TaVSi in P4/nmm, (100) surface, 12.3 Å film by HSE06 hybrid DFT => work function φ 4.29 eV
Lu2Sn2O7 in Fd-3m, Ti substituting for Lu, 1 in 8 by r²SCAN+D3(BJ)-ATM => net spin magnetisation per cell 1 μ_B, maximum local spin moment 0.774 μ_B
monoclinic BaRuO4F in C2/m by r2SCAN meta-GGA => maximum local spin moment 0.451 μ_B
Ca6Pd2Ge in P-62m, (10-10) surface, 6.7 Å film by r2SCAN meta-GGA => mean density of states in a window of roughly ±0.2 eV centred on EF 0.874 states/eV per atom